DFT results

According to DFT (PBE), Cl substituting for S (site 2 of 3) in Sn2S3Se in Imm2 (1 in 12) (remark: doubtful: it includes the strain energy of another functional's geometry) has a ΔE$_{sub}$ of -0.66 eV. At the PET-OMat-S (machine-learned potential) level, Se substituting for Te in MoReS3Te in P3m1 (1 in 4) (remark: doubtful: it includes the strain energy of another functional's geometry) shows a ΔE$_{sub}$ of -0.71 eV. At the PBE0 level, N on the O site (4-fold site) in Ni$_{3}$SO$_{6}$ in R3, rhombohedral (1 out of 24) (remark: not the ground state) shows a computed largest gap near E$_{F}$ of 2.290 eV, a computed gap between the highest occupied and lowest unoccupied levels of 2.290 eV, a net magnetic moment of the simulation cell (spin only) of 23 μB and a largest single-site spin moment (m$_{max}$) of 1.709 μB. According to DFT (PBEsol), In on the Mg site (site 1 of 2) in magnesium monosulfide in P6$_{3}$mc, hexagonal (1 out of 16) has a ΔE$_{sub}$ of 2.84 eV.